First-principles data

the (100) Hg3Zn2Te5 surface [Imm2] (8.9 Å thick) was studied in PBEsol, where its CBM depth below vacuum equals 4.02 eV.
The (110) surface of SrMoF6 [Fm-3m] (9.2 Å film) was studied in HSE06, where its CBM depth below vacuum equals 5.51 eV.
Within r2SCAN, the (100) Sn2Ge3SeTe4 surface [Imm2] (8.4 Å thick) is found to have a CBM depth below vacuum of 4.20 eV.
A (100)-cut slab of CuNb2O6 (approximately 11 Å thick, indexed in the unit cell of the ordered structure) was studied in r2SCAN (remark: not the ground state), where its CBM depth below vacuum equals 5.20 eV.
the (010) CaPb4S5 surface [Immm] (8.8 Å thick) was studied in PBEsol, where its CBM depth below vacuum equals 3.33 eV.
Neutral V_Cl in a sheet of PdCl2 (36-atom supercell) was studied in r2SCAN, where its CBM depth below vacuum equals 5.61 eV.
Within PBEsol, the (010) NdY3S6 surface [P2_1/m] (5.9 Å thick) is found to have a CBM depth below vacuum of 4.50 eV.
the (010) Pb3CdSnTe5 surface [Cm] (4.5 Å thick) was studied in PBEsol, where its CBM depth below vacuum equals 3.82 eV.
Within r2SCAN+D3(BJ)-ATM, the (010) surface of MgZnTe2 [Pna21] (13.3 Å film) is found to have a CBM depth below vacuum of 2.98 eV.
the (010) CsAsH2 surface [Cm] (8.9 Å thick) was studied in WC, where its CBM depth below vacuum equals 1.23 eV.
the (110) Ga2GeTe surface [I-42d] (12.6 Å thick) was studied in r2SCAN, where its CBM depth below vacuum equals 3.99 eV.
The (100) surface of Cs2TeCl4Br2 [I4/mmm] (11.3 Å film) was studied in rSCAN, where its CBM depth below vacuum equals 3.77 eV.
Within r2SCAN, the (11-20) Ba2Zn2O2SeTe surface [P3m1] (6.3 Å thick) is found to have a CBM depth below vacuum of 1.89 eV.
Within HSEsol, a two-dimensional (2D) nanosheet of SrGe2As2 [R-3m] (1 ML) is found to have a CBM depth below vacuum of 3.50 eV.
Within PBEsol+D3(BJ), the (001) CdGeO3 surface [C2/c] (7.9 Å thick) is found to have a CBM depth below vacuum of 5.50 eV.
A two-dimensional (2D) nanosheet of BaSbSe2F [P2_1/c] (layer count 2) was studied in HSE06+D3, where its CBM depth below vacuum equals 4.04 eV.